Calculated properties

We ran vdW-DF-C09 on Nb<sub>Ti</sub> (site 2 of 2) in tetragonal ordered Hf<sub>0.25</sub>Ti<sub>0.75</sub>O<sub>2</sub> (space group P-4m2) (with 16.7% niobium) (remark: doubtful) and found that its M<sub>tot</sub> per cell is 0.001 μ_B and its maximum local spin moment is 0.001 μ_B.